DFT results

[GGA-PBEsol] AgCuAl₄(11-20) in P3m1, 7.1 Å film: work function Φ = 4.17 eV
[BLYP] Y₂PtSi, (001)-oriented film, about 7 Å thick (on the ordered crystal's own axes), with Lu for the outermost Y: work function Φ = 2.15 eV
[SCAN+rVV10] PtPdTe3S, Ni substituting for Pt in a sheet, 1 in 4 (remark: doubtful): work function Φ = 4.49 eV
[HISS] V₄N₃, (100)-oriented film, about 8 Å thick, with Nb for the outermost V (remark: doubtful: this k-mesh is coarse for a metal): work function Φ = 3.77 eV